Within ωB97M-V//ωB97X-D3(BJ), the gas-phase ion-pair formation e⁻ + Ru(CO)3(NH3) → Ru(CO)3⁻ + NH3⁺ + e⁻ (remark: not checked against measurements) is found to have a minimum energy thermochemically required for the reaction at 0 K of 9.92 eV.
Within r2SCAN-D4//ωB97X-D3(BJ), the WCl + H⁺ + 2e⁻ channel in the electron ionization of gas-phase WHCl (remark: not checked against measurements) is found to have a minimum energy thermochemically required for the reaction at 0 K of 16.56 eV.
Within PBE0-D3(BJ)//ωB97X-D3(BJ), the gas-phase dissociative electron attachment e⁻ + InMe2(OAc) → InMe(OAc)⁻ + CH3 (remark: not checked against measurements) is found to have a minimum energy thermochemically required for the reaction at 0 K of 0.97 eV.
Within CCSD(T)//ωB97X-D3(BJ), the gas-phase dissociative ionization e⁻ + disilazane → SiH3NHSiH2 + H⁺ + 2 e⁻ (remark: not checked against measurements) is found to have a minimum energy thermochemically required for the reaction at 0 K of 17.48 eV.
the gas-phase dissociative ionization e⁻ + AlMe(NMe2)2 → AlMe(NMe2)⁺ + NMe2 + 2 e⁻ was studied in B2GP-PLYP-D3(BJ)//ωB97X-D3(BJ) (remark: not checked against measurements), where its minimum energy thermochemically required for the reaction at 0 K equals 10.11 eV.
dissociative electron capture by gaseous TaO(OH) to give Ta(OH)⁻ and atomic oxygen was studied in ωB97M-V//ωB97X-D3(BJ) (remark: not checked against measurements; spin-contaminated), where its minimum energy thermochemically required for the reaction at 0 K equals 7.56 eV.
the gas-phase dissociative ionization e⁻ + ZnMe(StBu) → Zn(StBu) + CH3⁺ + 2 e⁻ was studied in r2SCAN-D4//ωB97X-D3(BJ) (remark: not checked against measurements), where its minimum energy thermochemically required for the reaction at 0 K equals 13.05 eV.
Within B2GP-PLYP-D3(BJ)//ωB97X-D3(BJ), the gas-phase dissociative ionization e⁻ + MoCl(OEt) → MoCl⁺ + OEt + 2 e⁻ (remark: not checked against measurements; a structure keeps a stray imaginary mode) is found to have a minimum energy thermochemically required for the reaction at 0 K of 11.73 eV.